Calculated properties

Sc2CoAl4Ge2 in I4/mmm, #139 (-3.6% biaxial strain in the (100) plane) was studied in r²SCAN-L, where its theoretical band gap equals 0.00 eV.
Within hybrid DFT (HSE06), HfTi2Pt in Ama2, #40 is found to have a theoretical band gap of 0.00 eV.
Y7Ir2Te2 in Imm2, #44 was studied in DFT (LDA), where its theoretical band gap equals 0.00 eV.
Within hybrid DFT (HSE06), La3In2Ga in P-3m1 (-0.8% biaxial strain in the (11-20) plane) is found to have a theoretical band gap of 0.00 eV.
Within r²SCAN+rVV10, MoSTe in R-3m (on the lattice of TiSTe) is found to have a theoretical band gap of 0.00 eV.
AgAlTiSe4 in I-4 was studied in PBEsol+DMFT, where its theoretical band gap equals 1.13 eV.
C6H16O14 in P-1, #2 (at 0.5 GPa) was studied in HSE06+D3, where its theoretical band gap equals 6.90 eV.
In6N4PAs in P3m1, #156 (-2% biaxial strain in the (0001) plane) was studied in hybrid DFT (HSE06), where its theoretical band gap equals 0.00 eV.
Pt2In in P63/mmc, #194 (-1% biaxial strain in the (0001) plane) was studied in MS0, where its theoretical band gap equals 0.00 eV.
Within HSEsol, BaIn2B2O7 in Cmcm, #63 is found to have a theoretical band gap of 4.42 eV.
Rb2LaBiSe4 in P2/m, #10 (at 1 GPa) was studied in hybrid DFT (HSE06), where its theoretical band gap equals 2.41 eV.
BaCu4Se3 in Cmcm, #63 (+3% biaxial strain in the (100) plane, other dimensions held) was studied in hybrid DFT (HSE06), where its theoretical band gap equals 0.78 eV.
ScGa2Sb3As6 in P3m1, #156 was studied in HSE06+D3(BJ), where its theoretical band gap equals 0.00 eV.
Within hybrid DFT (HSE06), SrAuAs in P-6m2, #187 (+2.4% biaxial strain in the (0001) plane) is found to have a theoretical band gap of 0.00 eV.
Within hybrid DFT (HSE06), coesite (silicon(IV) oxide) (-1.6% uniaxial strain along [001]) (remark: doubtful: a label or description may not fit the structure that was computed) is found to have a theoretical band gap of 7.72 eV. Measurements on unstrained SiO2 (phase not stated) find a band gap of 9.0 eV (300 K).
Within HSEsol, In3Te in Imm2, #44 is found to have a theoretical band gap of 0.00 eV.